(2×2) phase of fcc-site O on Ir(111) at 1/4 ML coverage, N atom (in C6H14NSi; bonded to 2 C and Si) of reacted SiH3(NiPr2) (split into C6H14NSi (on Ir and O), 2 × H (on Ir) and OH (with O from the slab, with no bond to the surface)), θ = 0.98 nm⁻²; PBEsol ΔSCF on r²SCAN+rVV10 geometries (remark: not checked against measurements; other products may be lower); N 1s XPS chemical shift vs. N bonded to 2 C and Si in the free SiH$_{3}$(NiPr$_{2}$) molecule, corrected by adding the work function of the surface without the adsorbate -0.52 eV
amorphous In-Ga-Zn oxide (In:Ga:Zn = 1:3:2), Zn atom (bonded to 4 O; 3.35 Å from the defect) at interstitial H (charge -1; as a hydroxyl; nearest metals Zn at 2.6 Å, In at 2.6 Å, In at 2.7 Å, Ga at 3.0 Å and Ga at 3.1 Å); r2SCAN (remark: such values missed their lab check; a learned potential made the glass; metals trap two of the electrons, and in HSE06 such forms are almost never as stable as charge +1); C_Q (e²qQ/h) of ⁶⁷Zn 25.0 MHz; asymmetry parameter η of the electric field gradient tensor 0.26
Σ5 (210)[001] symmetric tilt grain boundary in CsCl-type RuAl; r2SCAN; nearest-neighbour Al–Al spacing (minimum) 2.62 Å; shortest aluminum-ruthenium distance 2.42 Å; nearest-neighbour Ru–Ru spacing (minimum) 2.56 Å
O interstitial in a TaN(001)/amorphous Al$_{2}$O$_{3}$/TaN(001) stack with 4.8 additional O per nm², in the electrode, 3.3 Å from interface 1, 8.0×10¹³ cm⁻²; HSE06 (remark: one site in one model; only its sign was checked against measurements); change in n-type Schottky barrier height, ΔSBH_n (positive with rising EWF) -0.01 eV